Crystal & Symmetry & Method & Result \\
\hline
In2ZnAg4 & C2/m & r²SCAN & interband ε2 (3 eV) 8.3; interband ε2 (5 eV) 2.6 \\
Mo4W2V5 & C2/m & r²SCAN & plasma frequency 6.04 eV; rms Fermi velocity 5.41 ×10⁵ m/s; resistivity times mean free path 8.10 ×10⁻¹⁶ Ω m²; lowest plasma frequency 5.41 eV; highest plasma frequency 6.82 eV; resistivity times mean free path along best axis 6.46 ×10⁻¹⁶ Ω m² \\
Sn3Rh4P & Pm & r²SCAN & formation energy -0.52 eV per atom \\
MnCr & Pm-3m & r²SCAN & reflectance (450 nm) 42 %; reflectance (550 nm) 37 %; reflectance (633 nm) 37 %; reflectance (650 nm) 38 % \\
Mo15Sn2S19 & P63/m & HSE06 & sizes of the largest moments within atomic spheres (Mo) 0.24 μB \\
Ba3Pt2O7 & Cc & r²SCAN & nearest neighbours (Pt–O) 1.90 Å; nearest neighbours (Ba–O) 2.56 Å \\
Zn7Au2Ag2 & C2/m & r²SCAN & states at Fermi level with spin-orbit coupling 0.23 per eV per atom \\
Zr2GaSn & P21/m & r²SCAN & formation energy -0.65 eV per atom \\